{"compound": "CaF2-type NiSi2", "system": "As-for-Si substitution, 1/16 substitution", "method": "DFT (PBE)", "average DOS within approximately ±0.4 eV of the Fermi level [states/eV per atom]": 0.293}
{"compound": "ZrAl3-type Pd3Mg", "system": "Cd-for-Pd substitution (site 1 of 3), 4.17% Cd substitution", "method": "DFT (PBE)", "remark": "doubtful", "average DOS within approximately ±0.4 eV of the Fermi level [states/eV per atom]": 0.629}
{"compound": "Cu3AgAs4S4", "space_group": "Pm, No. 6", "system": "neutral S vacancy (site 2 of 4), 24-atom supercell", "method": "DFT (PBE)", "average DOS within approximately ±0.4 eV of the Fermi level [states/eV per atom]": 0.084}
{"compound": "MoC", "space_group": "P6_3/mmc, No. 194", "method": "DFT (PBE)", "average DOS within approximately ±0.4 eV of the Fermi level [states/eV per atom]": 0.354}